Computed values

## Cu2Ge (#129)
PBEsol results
formation enthalpy: 0.02 eV/atom

## ZrNbNiP (#11)
TM results
remark: doubtful: it includes the strain energy of another functional's geometry
formation enthalpy: -0.93 eV/atom

## Sc2Rh4ZnSn (#166)
PET-OMat-S (machine-learned potential) results
formation enthalpy: -0.84 eV/atom

## Ga3BiSb2Se6Te3 (#157)
HSE06+D3(BJ) results
remark: doubtful: it includes the strain energy of another functional's geometry
formation enthalpy: -0.34 eV/atom

## Zr2AuAl2 (P4/mbm)
r2SCAN+SOC results
remark: doubtful: it includes the strain energy of another functional's geometry
formation enthalpy: -0.67 eV/atom

## Cd6S2SeTe3 (#8)
OFR2 results
formation enthalpy: -0.57 eV/atom

## Ag2ZnSiSe2Te2 (#42)
r2SCAN results
formation enthalpy: -0.30 eV/atom

## MgZrRuRh (F-43m)
PBEsol results
formation enthalpy: -0.52 eV/atom